First-principles data

We ran HSEsol on double perovskite Cs2AgInBr6 [Fm-3m] and found that its net magnetic moment μ is 0.00 μB per atom.